CdHgSSe (P3m1)
functional: PET-OMat-S (machine-learned potential)
lowest optical-branch frequency at the BZ center (negative for an imaginary mode): 28.39 cm-1

AgBiS (P1)
functional: DFT-PBEsol
lowest optical-branch frequency at the BZ center (negative for an imaginary mode): 33.47 cm-1

Ru2NiGe2 (I4mm)
functional: MACE-MPA-0 (machine-learned potential)
lowest optical-branch frequency at the BZ center (negative for an imaginary mode): 73.59 cm-1

HfTaNb (P3m1)
functional: DFT-r2SCAN
lowest optical-branch frequency at the BZ center (negative for an imaginary mode): 96.85 cm-1

TaCoIrNi (Pmmm)
functional: DFT (LDA)
lowest optical-branch frequency at the BZ center (negative for an imaginary mode): 126.6 cm-1

NbMnCoPt (Pmmm)
functional: DFT-r2SCAN
remark: doubtful
lowest optical-branch frequency at the BZ center (negative for an imaginary mode): 129.5 cm-1

LaCdIn5 (P4/mmm)
functional: optB88-vdW
lowest optical-branch frequency at the BZ center (negative for an imaginary mode): 25.10 cm-1

β-manganese pyrovanadate, -1.6% isotropic strain within the (001) plane
functional: DFT-r2SCAN
lowest optical-branch frequency at the BZ center (negative for an imaginary mode): 106.6 cm-1

CdGa2HfO6 (P-6m2)
functional: SevenNet-0 (machine-learned potential)
lowest optical-branch frequency at the BZ center (negative for an imaginary mode): -208.5 cm-1

Co3Cu7 (C2/m)
functional: EAM (force field)
lowest optical-branch frequency at the BZ center (negative for an imaginary mode): 93.15 cm-1

Ba2IrZnS6 (Fm-3m)
functional: DFT-PBEsol
lowest optical-branch frequency at the BZ center (negative for an imaginary mode): -62.85 cm-1

MgCu2TiTe4 (I-42m)
functional: DFT-PBEsol
lowest optical-branch frequency at the BZ center (negative for an imaginary mode): 42.39 cm-1

Hg2PoTe (P4/mmm), +1% axial strain in the [110] direction
functional: PET-MAD-S 1.6 (machine-learned potential)
lowest optical-branch frequency at the BZ center (negative for an imaginary mode): 24.94 cm-1

Sr2ZrPbO6 (I4/m)
functional: DFT-PBEsol
lowest optical-branch frequency at the BZ center (negative for an imaginary mode): -107.7 cm-1

Co5Ni3Pd2 (Amm2)
functional: SevenNet-0 (machine-learned potential)
lowest optical-branch frequency at the BZ center (negative for an imaginary mode): 55.04 cm-1

TaV3Pd4 (Pmm2)
functional: PET-OMat-S (machine-learned potential)
lowest optical-branch frequency at the BZ center (negative for an imaginary mode): 70.23 cm-1

HfTi3Bi2P2 (P3m1)
functional: PET-MAD-S 1.6 (machine-learned potential)
lowest optical-branch frequency at the BZ center (negative for an imaginary mode): 72.99 cm-1

C20H8S2 (P21/c), at 3 gigapascals
functional: PET-OMAD-S+D3(BJ) (machine-learned potential)
remark: doubtful: it relaxed to a cell whose proportions differ from the given one's by over 8%
lowest optical-branch frequency at the BZ center (negative for an imaginary mode): 58.30 cm-1

HfV6P4 (P-6m2)
functional: DFT-PBEsol
lowest optical-branch frequency at the BZ center (negative for an imaginary mode): 84.20 cm-1

Pu4YCo3 (I4/mcm)
functional: DFT-r2SCAN
remark: doubtful
lowest optical-branch frequency at the BZ center (negative for an imaginary mode): -35.85 cm-1

YRh2B2C (I4/mmm)
functional: HSE12
lowest optical-branch frequency at the BZ center (negative for an imaginary mode): 111.2 cm-1

Ta6V2Pt (Immm)
functional: PET-OMAD-S (machine-learned potential)
lowest optical-branch frequency at the BZ center (negative for an imaginary mode): 67.31 cm-1

PtCuAl2 (Cmme)
functional: DFT-HSE06
lowest optical-branch frequency at the BZ center (negative for an imaginary mode): 88.05 cm-1

Co4PdPt (Cm)
functional: MACE-MPA-0 (machine-learned potential)
lowest optical-branch frequency at the BZ center (negative for an imaginary mode): 96.95 cm-1